Computed values

compound, space group, system, functional, remark, result
monoclinic HfO₂, P2₁/c, "Ca at the Hf position (Ca_Hf), charge -1, spin 1/2, about C1 symmetry, nucleus: Hf with 7 O at 2.05 to 2.24 Å, 3.84 Å from the atom with the most spin", r²SCAN on HSE06 geometries, this charge is never the stable one, net spin on the atom (in its Voronoi cell) -0.001 electrons
rutile O₂Ti, P4₂/mnm, "Tc at the Ti position (Tc_Ti), charge 0, spin 3/2, about D2h symmetry, nucleus: Tc with 6 O at 1.99 to 2.00 Å, part of the defect and with the most spin", HSE06, -, net spin on the atom (in its Voronoi cell) 2.341 electrons; net s spin on the atom (in its PAW sphere) 0.010 electrons; net p spin on the atom (in its PAW sphere) 0.007 electrons; net d spin on the atom (in its PAW sphere) 2.242 electrons; net f spin on the atom (in its PAW sphere) 0.002 electrons
4H-CSi, -, "Nb at the Si position (Nb_Si), 4H polytype, charge 0, spin 1/2, on the quasi-cubic site of Si, about C1 symmetry, nucleus: Si with 4 C at 1.86 to 1.91 Å, 3.02 Å from the atom with the most spin", HSE06, not fully relaxed, net spin on the atom (in its Voronoi cell) 0.013 electrons; net s spin on the atom (in its PAW sphere) 0.004 electrons; net p spin on the atom (in its PAW sphere) 0.003 electrons; net d spin on the atom (in its PAW sphere) 0.002 electrons
zinc-blende GeSi, -, "Y at the Si position (Y_Si), an ordered alloy, charge 0, spin 1/2, about Cs symmetry, nucleus: Y with 4 Ge at 2.73 to 2.82 Å and 1 Si at 3.33 Å, part of the defect, 2.82 Å from the atom with the most spin", HSE06, sensitive to the k-mesh, net spin on the atom (in its Voronoi cell) 0.084 electrons; net s spin on the atom (in its PAW sphere) 0.001 electrons; net p spin on the atom (in its PAW sphere) 0.039 electrons; net d spin on the atom (in its PAW sphere) 0.054 electrons; net f spin on the atom (in its PAW sphere) 0.001 electrons
monoclinic O₂Zr, P2₁/c, "W at the Zr position (W_Zr), charge +1, spin 1/2, about C1 symmetry, nucleus: W with 7 O at 1.91 to 2.24 Å, part of the defect and with the most spin", PBEsol on HSE06 geometries, -, net spin on the atom (in its Voronoi cell) 0.677 electrons
HfO₄Zr, Pc, "complex formed by La at the Zr position and Ta at the Hf position (La_Zr–Ta_Hf), polar orthorhombic phase, Hf and Zr in alternate (001) planes, charge -1, spin 1/2, about C1 symmetry, nucleus: O with 1 Ta at 2.14 Å, 2 Zr at 2.14 to 2.29 Å and 1 Hf at 2.20 Å, 2.14 Å from the atom with the most spin", r²SCAN on HSE06 geometries, -, net spin on the atom (in its Voronoi cell) 0.036 electrons
cubic Y2O3, Ia-3, "Zn on Y's site, charge +2, spin 3/2, on the Y site with 6 O at a mean 2.28 Å, about C3 symmetry, nucleus: Y with 6 O at 2.22 to 2.33 Å, 2.3 Å from the atom with the most spin, mean of 3 alike", DD-PBE0 on HSE06 geometries, "a lower, rearranged state exists; the ground state is unsure", net spin on the atom (in its Voronoi cell) -0.007 electrons
hexagonal La2O3, P-3m1, "Ge on La's site, charge -2, spin 1/2, about C1 symmetry, nucleus: La with 7 O at 2.33 to 3.15 Å, 3.71 Å from the atom with the most spin", HSE06, this charge is never the stable one, net spin on the atom (in its Voronoi cell) 0.036 electrons; net p spin on the atom (in its PAW sphere) 0.002 electrons; net d spin on the atom (in its PAW sphere) 0.008 electrons; net f spin on the atom (in its PAW sphere) 0.004 electrons
Ge, -, "substitutional Pt (Pt_Ge), at the measured lattice, charge -1, spin 1/2, about Cs symmetry, nucleus: Ge with 4 Ge at 2.45 to 2.49 Å, 3.85 Å from the atom with the most spin, mean of 2 alike", DD-PBE0 on HSE06 geometries, sensitive to the k-mesh, net spin on the atom (in its Voronoi cell) 0.018 electrons
diamond (C), -, "complex formed by substitutional Al and substitutional Mg (Al_C–Mg_C), charge +1, spin 1, about C3v symmetry, nucleus: C with 4 C at 1.54 to 1.55 Å, 2.52 Å from the atom with the most spin, mean of 3 alike", r²SCAN on HSE06 geometries, -, net spin on the atom (in its Voronoi cell) 0.011 electrons
rutile SnO2, P42/mnm, "Y on Sn's site, charge 0, spin 1/2, about Cs symmetry, nucleus: Y with 6 O at 2.13 to 2.38 Å, part of the defect, 2.38 Å from the atom with the most spin", PBEsol on HSE06 geometries, -, net spin on the atom (in its Voronoi cell) -0.005 electrons
Si, -, "complex formed by substitutional Bi and the N interstitial (Bi_Si–Nᵢ), charge +1, spin 1/2, about Cs symmetry, nucleus: Si with 4 Si at 2.34 to 2.36 Å, 5.73 Å from the atom with the most spin, mean of 2 alike", DD-PBE0 on HSE06 geometries, sensitive to the k-mesh, net spin on the atom (in its Voronoi cell) 0.010 electrons
α-Al₂O₃, -, "Os at the Al position (Os_Al), charge +1, spin 1, about C1 symmetry, nucleus: Os with 6 O at 1.94 to 2.02 Å, part of the defect and with the most spin", HSE06, not fully relaxed, net spin on the atom (in its Voronoi cell) 1.494 electrons; net s spin on the atom (in its PAW sphere) 0.077 electrons; net p spin on the atom (in its PAW sphere) 0.012 electrons; net d spin on the atom (in its PAW sphere) 1.498 electrons; net f spin on the atom (in its PAW sphere) -0.011 electrons
zircon-type HfO₄Si, -, "complex formed by Al at the Si position and Ti at the Hf position (Al_Si–Ti_Hf), charge +1, spin 1, about C1 symmetry, nucleus: Hf with 8 O at 2.05 to 2.29 Å, 2.2 Å from the atom with the most spin", PBEsol on HSE06 geometries, -, net spin on the atom (in its Voronoi cell) -0.008 electrons
InP, -, "complex formed by N at the P position and the H interstitial (N_P–Hᵢ), charge 0, spin 1/2, about C3v symmetry, nucleus: In with 1 H at 2.32 Å and 3 P at 2.55 Å, with the most spin", PBEsol on HSE06 geometries, -, net spin on the atom (in its Voronoi cell) 0.213 electrons
α-quartz O₂Si, -, "complex formed by Hf at the Si position and Zr at the Si position (Hf_Si–Zr_Si), charge -1, spin 1/2, about C1 symmetry, nucleus: Hf with 4 O at 1.92 to 1.95 Å, part of the defect, 3.06 Å from the atom with the most spin", DD-PBE0 on HSE06 geometries, "a lower, rearranged state exists", net spin on the atom (in its Voronoi cell) 0.217 electrons